Calculated properties

According to RPBE, substitutional S–V_Al pair diffusion along the Σ3 (111)[11̄0] symmetric tilt grain boundary in CsCl-type RuAl (remark: not checked against measurements; a path might leave an antisite behind; a lower path may exist) has a migration activation energy E_a,m parallel to [11̄0] of 1.89 eV and a migration activation energy E_a,m parallel to [112̄] of 1.89 eV.

According to RPBE on r²SCAN geometries, Ta diffusion by exchange with a vacancy in molybdenum hemicarbide (Pbcn) (substituting for Mo, with an Mo vacancy partner, cell setting a < c < b) (remark: not checked against measurements; activation energies built on it missed their lab check) has an energy barrier for migration parallel to [100] of 2.60 eV, an upper limit on the migration energy for diffusion in all three dimensions of 2.76 eV and a maximum saddle-point energy of the dopant-moving jumps, with the lowest dopant–vacancy pair as zero of 2.37 eV.

At the r2SCAN level, diffusion of the pair of substitutional Co and a vacancy on Al sites in bulk CsCl-type RhAl (remark: not checked against measurements) shows a migration energy of 2.61 eV.

According to r2SCAN, Cl migration by the vacancy mechanism in theta-Al2O3 (C2/m) (path: the lowest for long-range travel along one line, on O's site, paired with a vacancy of O, charge +1) (remark: a doubtful electronic state; not checked against measurements) has a migration barrier of 4.40 eV.

According to HSE06, diffusion of the Ga_Y-V_Y complex in cubic yttrium(III) oxide (Ia3̄) (path: the lowest for long-range travel, charge -3) (remark: not checked against measurements) has a migration barrier of 2.25 eV.

At the PBEsol on r²SCAN geometries level, migration of the Rh interstitial in dinickel silicide (Pnma) (lattice constants ordered as b < a < c) (remark: not checked against measurements) shows an energy barrier for migration parallel to [010] of 1.65 eV, a migration energy for three-dimensional diffusion of 1.71 eV and a transition-state solution energy of Rh, highest saddle, vs. elemental bulk Rh of 4.49 eV.

At the optB86b-vdW on r²SCAN geometries level, migration of the Fe interstitial in titanium carbosilicide (P6₃/mmc) (remark: not checked against measurements) shows an E_m in the (001) plane of 0.57 eV, an upper limit on the migration energy for diffusion in all three dimensions of 5.49 eV and a transition-state solution energy of Fe, highest saddle, vs. elemental bulk Fe of 1.53 eV.

At the r2SCAN level, Ni migration by the interstitial mechanism in NbSi2 (P6222) (remark: not checked against measurements) shows an energy barrier for migration parallel to [100] of 2.24 eV, a migration energy for three-dimensional diffusion of 2.50 eV and a transition-state solution energy of Ni, highest saddle, vs. elemental bulk Ni of 3.08 eV.